DFT results

| compound | space group | case | functional | remark | result |
|---|---|---|---|---|---|
| ZnCu2SiSe2S2(100) surface | C2, #5 | - | r²SCAN | - | surface formation energy 0.43 J m⁻² |
| K5BaNbAs4 | Cc | - | HSE06 | - | calculated minimum direct energy gap 1.76 eV; calculated band gap with SOC 1.70 eV |
| Be2Pd3Li3(001) surface | P4mm, #99 | - | RPBE | - | E_ads(H) from RPBE -0.42 eV; E_ads(S) from RPBE -2.20 eV; hydrogen adsorption energy minus sulfur adsorption energy calculated with the RPBE functional 1.78 eV |
| CuZnS2 | I-42d | - | r²SCAN | - | B0 83 GPa |
| TbAsO4 | I4_1/amd, #141 | - | r²SCAN | - | B0 144 GPa |
| BiDyBr6 | C2, #5 | - | r2SCAN+rVV10 | - | B0 12 GPa |
| PdGeS | Pca2_1, #29 | - | HSE06 with spin-orbit coupling | - | Eg,dir − Eg (HSE06+SOC) 0.46 eV; Eg(HSE06) − Eg(HSE06+SOC) 0.01 eV |
| TbSeO3Cl | Pnma, #62 | - | r2SCAN+rVV10 | - | rigidity modulus 21 GPa; modulus of elasticity in tension 55 GPa |
| RhSr2O4 | I4_1/acd, #142 | - | r²SCAN | - | volume per atom 13.7 Å^3/atom |
| Li4Ni3SnP4O16 | Pm, #6 | - | r2SCAN+U | the magnetic order is undecided | net spin moment 0.07 μB per atom |
| CuHfSi | Pnma, #62 | - | r²SCAN | - | ρ 9.98 g/cc; energy above the lowest-energy combination of other phases -37 meV/atom; E_coh 5.61 eV per atom; density of states at the Fermi level 0.39 per eV per atom |
| SbAsS3 | Pnma, #62 | - | r2SCAN+rVV10 | - | formation energy per atom -0.21 eV per atom |
| Co3Pd | P63/mmc | dilute Sc solute | r²SCAN | - | solution energy of Sc -0.53 eV; ΔH_sol(Sc) at saturation 2.93 eV; lattice volume change per dissolved scandium atom 8.6 Å3 |
| W2Mn3Si | P63/mmc | - | r²SCAN | - | volume per atom 12.7 Å^3/atom |
| Ni4Dy3Gd | Pm, #6 | - | r²SCAN | - | spin polarization of the current (negative for minority spin) 3 %; smallest unscreened plasma frequency for any polarisation direction 2.80 eV; maximum plasma frequency over all directions 3.76 eV; ρ × λ 16.2 10⁻¹⁶ Ω m²; ρλ figure of merit along the optimum axis 13.8 10⁻¹⁶ Ω m²; ρ0λ along the worst transport axis 23.0 10⁻¹⁶ Ω m² |
| SnPbTeSe | R3m, #160 | - | r2SCAN+rVV10 | - | formation energy per atom -0.46 eV per atom |